We ran PBEsol on HSE06 geometries on Zr substituting for Al in wurtzite AlN [P63mc] (charge 0, spin 1/2, about Cs symmetry, nucleus: Al with 4 N at 1.85 to 1.90 Å, 3.25 Å from the atom with the most spin, mean of 2 alike) (remark: the isotropic part lacks core polarization) and found that its isotropic hyperfine parameter a for ²⁷Al is 6.28 MHz and its ²⁷Al anisotropic hyperfine constant b (A∥ = a + 2b) is 0.83 MHz.